Calculated properties

[rev-vdW-DF2] SiF2I on the Si-terminated (111) surface of C54-phase TiSi2: minimum adsorbate–surface Si–Ti distance = 2.56 Å, shortest adsorbate-surface Si-Si bond length = 2.83 Å, minimum adsorbate–surface I–Si distance = 2.91 Å, length of the F–Si bond in the adsorbed state = 1.62 Å, length of the Si–I bond in the adsorbed state = 2.66 Å
[rev-vdW-DF2] adsorbed SiI2CH3 on the silicon-terminated (210) surface of TiSi (indexed with b < c < a) (remark: some starts fell apart, so it may be short-lived): minimum adsorbate–surface Si–Ti distance = 2.50 Å, minimum adsorbate–surface I–Ti distance = 2.83 Å, length of the C–H bond in the adsorbed state = 1.10 Å, length of the C–Si bond in the adsorbed state = 1.90 Å, length of the longest Si-I bond within the adsorbed species = 2.74 Å